With HSE06@PBE, we obtain for a sheet of ordered SnS<sub>0.5</sub>Se<sub>1.5</sub> (Cm) (2-layer) a calculated VBM–CBM gap of 1.4 eV.
With WC, we obtain for the (110) surface of zinc-blende AlP (F-43m) (9.7 Å film) a calculated VBM–CBM gap of 1.0 eV. As measured, bulk AlP (zincblende, F-43m) has a band gap of 2.45 eV (298 K, indirect).
With vdW-DF-C09, we obtain for the (010) surface of CoCuAl2 (Pmc21) (10.2 Å film) a calculated VBM–CBM gap of 0.0 eV.
With HSE06@PBE, we obtain for matlockite-type SrFBr (P4/nmm) a calculated VBM–CBM gap of 6.4 eV.
Calculations on As1 In3 P2 (Cc) with r2SCAN+rVV10 yield a calculated VBM–CBM gap of 0.7 eV.
Calculations on the chalcopyrite CuGaS<sub>2</sub>(110) surface (film 3.8 angstroms in thickness) with revPBE yield a calculated VBM–CBM gap of 2.2 eV. Measurements on bulk CuGaS2 (chalcopyrite, I-42d) find a band gap of 2.5 eV (298 K, direct).
Calculations on the Ta1 W1(100) surface (Cmmm) (film 11.2 angstroms in thickness) with r²SCAN yield a calculated VBM–CBM gap of 0.0 eV.
With HSEsol, we obtain for a sheet of Al1 Br1 Ga1 P1 a calculated VBM–CBM gap of 1.0 eV.